Calculated properties

Task: estimate the DFT (PBEsol) result for neutral V_{P} (next to 1 Al and 3 In) in InGaAl2P4 (R3m, #160) (32-atom simulation cell) (remark: doubtful).
Answer: net spin moment of the cell 0.092 μB and largest spin moment on one atom 0.009 μB

Q: What does DFT (PBEsol) give for Sb substituting for Se (next to 3 Cu and 1 Ta) in Cu6TaNbSe8 (I-4m2) (1 in 16) (remark: doubtful)?
A: The net spin moment of the cell is 0.075 μB and the largest spin moment on one atom is 0.009 μB.